{"compound": "Mo2C", "space_group": "Pbcn", "system": "Ru migration by the vacancy mechanism, on Mo's site, paired with a vacancy of Mo, axes a < c < b, rich limits set by the pure elements or spontaneous vacancies, ignoring other compounds", "method": "optB86b-vdW on r²SCAN geometries", "remark": "the same calculation in r2SCAN missed its lab check; a lower path may be missing; diffusion in real samples may be far faster", "activation energy of diffusion with equilibrium vacancies, Mo-rich [eV]": 5.12, "activation energy of diffusion with equilibrium vacancies, C-rich [eV]": 4.84}
{"compound": "Ti2N", "space_group": "No. 136", "system": "Si diffusing by the vacancy mechanism, Ti sublattice, paired with V_Ti, rich limits at the elemental references or the onset of spontaneous vacancy formation, other compounds not considered", "method": "PBEsol on r²SCAN geometries", "remark": "the same calculation in r2SCAN missed its lab check; diffusion in real samples may be far faster", "activation energy of diffusion with equilibrium vacancies, Ti-rich [eV]": 5.86, "activation energy of diffusion with equilibrium vacancies, N-rich [eV]": 3.65}